SiTe (Cmc21) / G0W0 from r²SCAN (with r²SCAN's spin-orbit coupling added) / computed least direct gap by G0W0 with spin-orbit coupling 1.31 eV / computed excess of the least direct gap over the band gap by G0W0 with spin-orbit coupling 0.18 eV
4H-SnSe2 (P63mc) / G0W0 from r²SCAN (with r²SCAN's spin-orbit coupling added) / computed least direct gap by G0W0 with spin-orbit coupling 1.20 eV / computed excess of the least direct gap over the band gap by G0W0 with spin-orbit coupling 0.33 eV
K4(CO3)2·3H2O (C2/c) / G0W0 from r²SCAN / computed least direct gap by G0W0 with spin-orbit coupling 7.88 eV / computed excess of the least direct gap over the band gap by G0W0 with spin-orbit coupling 0.08 eV
As4S4 (C2/c) / G0W0 from r²SCAN (with r²SCAN's spin-orbit coupling added) / computed least direct gap by G0W0 with spin-orbit coupling 3.03 eV / computed excess of the least direct gap over the band gap by G0W0 with spin-orbit coupling 0.15 eV
CuAu-ordered Ga2SbAs (P-4m2) / G0W0 from r²SCAN (with r²SCAN's spin-orbit coupling added) / computed least direct gap by G0W0 with spin-orbit coupling 0.51 eV / computed excess of the least direct gap over the band gap by G0W0 with spin-orbit coupling 0.00 eV
Pb2TeO5 (C2/c) / G0W0 from r²SCAN (with r²SCAN's spin-orbit coupling added) / computed least direct gap by G0W0 with spin-orbit coupling 3.92 eV / computed excess of the least direct gap over the band gap by G0W0 with spin-orbit coupling 0.25 eV
Cd2Hg2MgSe5 (I-4m2) / G0W0 from r²SCAN (with r²SCAN's spin-orbit coupling added) / computed least direct gap by G0W0 with spin-orbit coupling 0.98 eV / computed excess of the least direct gap over the band gap by G0W0 with spin-orbit coupling 0.00 eV
Mg2GeSe4 (I-42m) / G0W0 from r²SCAN (with r²SCAN's spin-orbit coupling added) / computed least direct gap by G0W0 with spin-orbit coupling 3.83 eV / computed excess of the least direct gap over the band gap by G0W0 with spin-orbit coupling 0.14 eV
WTe4O5F20 (P-1) / G0W0 from r²SCAN (with r²SCAN's spin-orbit coupling added) / computed least direct gap by G0W0 with spin-orbit coupling 6.86 eV / computed excess of the least direct gap over the band gap by G0W0 with spin-orbit coupling 0.01 eV
Na2HgSiTe4 (I-42m) / G0W0 from r²SCAN (with r²SCAN's spin-orbit coupling added) / computed least direct gap by G0W0 with spin-orbit coupling 1.16 eV / computed excess of the least direct gap over the band gap by G0W0 with spin-orbit coupling 0.04 eV
orthorhombic BaSi2 (Pnma) / G0W0 from r²SCAN (with r²SCAN's spin-orbit coupling added) / computed least direct gap by G0W0 with spin-orbit coupling 1.57 eV / computed excess of the least direct gap over the band gap by G0W0 with spin-orbit coupling 0.13 eV
CdYRbS3 (Cmcm) / G0W0 from r²SCAN (with r²SCAN's spin-orbit coupling added) / computed least direct gap by G0W0 with spin-orbit coupling 4.28 eV / computed excess of the least direct gap over the band gap by G0W0 with spin-orbit coupling 0.00 eV
Ti2GeO6 (P-31m) / G0W0 from r²SCAN (with r²SCAN's spin-orbit coupling added) / computed least direct gap by G0W0 with spin-orbit coupling 3.56 eV / computed excess of the least direct gap over the band gap by G0W0 with spin-orbit coupling 0.70 eV
Cd3ZnTe4 (I-42m) / G0W0 from r²SCAN (with r²SCAN's spin-orbit coupling added) / computed least direct gap by G0W0 with spin-orbit coupling 1.75 eV / computed excess of the least direct gap over the band gap by G0W0 with spin-orbit coupling 0.00 eV
SnGe3O8 (Immm) / G0W0 from r²SCAN (with r²SCAN's spin-orbit coupling added) / computed least direct gap by G0W0 with spin-orbit coupling 3.88 eV / computed excess of the least direct gap over the band gap by G0W0 with spin-orbit coupling 0.00 eV
Sb2TeSe2 (R-3m) / G0W0 from r²SCAN (with r²SCAN's spin-orbit coupling added) / computed least direct gap by G0W0 with spin-orbit coupling 0.40 eV / computed excess of the least direct gap over the band gap by G0W0 with spin-orbit coupling 0.00 eV